First-principles data

monoclinic MnFe7Pd6Ni2 (C2, No. 5)
functional: hybrid DFT (HSE06)
remark: doubtful: it includes the strain energy of another functional's geometry
energy of mixing ΔE_mix (reference states: Mn4Pd3Ni and Fe4Pd3Ni, both in space group I4/mmm): 14.16 meV atom⁻¹